[DFT (PBEsol)] FeNiB (No. 46), +1.2% biaxial strain in the (001) plane: cell parameter a = 4.237 Å, cell parameter along the b axis = 5.049 Å, lattice constant c = 4.903 Å, density = 7.938 g cm⁻³, average nearest-neighbor distance = 2.121 Å, shortest Fe–neighbor distance in the first coordination shell = 2.129 Å
[DFT (PBEsol)] VNiSi (No. 216): near-Fermi-level density of states (DOS, window half-width ≈ 0.2 eV) = 1.328 states/eV per atom, average Fermi velocity = 1.433 10⁵ m/s, spin polarisation near the Fermi level = 78.33 %, largest local magnetic moment (spin contribution) = 0.677 Bohr magnetons
[DFT (PBEsol)] PbSiGe2 (No. 160), -2% uniaxial strain along [1-100]: avg. transverse strain εT = 0.560 %
[DFT (PBE)] Bi2FeInO6 (R3) (remark: doubtful): direction-averaged hole mass mh (harmonic mean) = 1.997 m_e